DFT results

Task: estimate the optB88-vdW on rev-vdW-DF2 geometries result for an ordered monolayer of the phosphonic acid C11H25O4P (R-PO(OH)2 → RPO3H* + H*, R = 11-hydroxyundecyl, H* on a surface anion) on bare Cu2O(111) surface (remark: this kind of calculation missed its lab check; a non-stoichiometric surface may be more stable; at one density or more, not every molecule is bonded to the surface; at one density or more, protons moved, so the layer isn't quite the equation's product; at one density or more, includes a rearrangement of the surface).
Answer: packing density with the lower energy per molecule (3.23 vs. 4.84) 3.23 molecules/nm²

Q: What does r2SCAN+rVV10 on rev-vdW-DF2 geometries give for an ordered monolayer of the alkyne C14H26 (R-C≡CH → RCC* + ½ H2, R = dodecyl) on bare Ru(0001) substrate (remark: this kind of calculation missed its lab check)?
A: The molecular areal density of lowest energy per molecule (candidates 3.97, 4.54 and 5.29) is 3.97 molecules/nm².

Q: What does r2SCAN+rVV10 on rev-vdW-DF2 geometries give for an ordered monolayer of the phosphonic acid C11H25O3P (R-PO(OH)2 → RPO3H* + ½ H2, R = undecyl) on bare W(110) (remark: this kind of calculation missed its lab check)?
A: The molecular areal density of lowest energy per molecule (candidates 3.54, 4.04 and 4.72) is 4.72 molecules/nm².

Q: What does r2SCAN+rVV10 on rev-vdW-DF2 geometries give for an ordered monolayer of the alkyne C6H10 (R-C≡CH → RCC* + ½ H2, R = butyl) on bare Cu(100) (remark: this kind of calculation missed its lab check)?
A: The molecular areal density of lowest energy per molecule (candidates 3.94, 4.51 and 5.26) is 3.94 molecules/nm².

Task: estimate the rev-vdW-DF2 result for an ordered monolayer of the thiol C12H10S (R-SH → RS* + H*, R = biphenyl-4-yl, H* on a surface anion) on pristine m-HfO2(001) (remark: this kind of calculation missed its lab check; at one density or more, includes a rearrangement of the surface).
Answer: packing density with the lower energy per molecule (2.53 vs. 3.79) 2.53 molecules/nm²

Q: What does r2SCAN+rVV10 on rev-vdW-DF2 geometries give for an ordered monolayer of the aminosilane C16H34F3NSi (O-H* + R-SiMe2(NMe2) → O-SiMe2R* + HNMe2, R = 12,12,12-trifluorododecyl) on α-quartz SiO2(0001) with 9.7 geminal silanols per nm² (remark: this kind of calculation missed its lab check)?
A: The molecular areal density of lowest energy per molecule (candidates 1.95, 2.44 and 3.25) is 1.95 molecules/nm².

Q: What does rev-vdW-DF2 give for an ordered monolayer of the phosphonic acid C8H19O3P (R-PO(OH)2 → RPO3* + H2, R = octyl) on bare Mo(110) substrate (remark: this kind of calculation missed its lab check)?
A: The molecular areal density of lowest energy per molecule (candidates 3.58, 4.09 and 4.77) is 3.58 molecules/nm².

Task: estimate the BEEF-vdW on rev-vdW-DF2 geometries result for an ordered monolayer of the carboxylic acid C12H24O3 (R-COOH → RCOO* + H*, R = 11-hydroxyundecyl, H* on a surface anion) on clean (0001) facet of α-phase Al2O3 (remark: this kind of calculation missed its lab check).
Answer: molecular areal density of lowest energy per molecule (candidates 2.56, 3.41 and 5.11) 3.41 molecules/nm²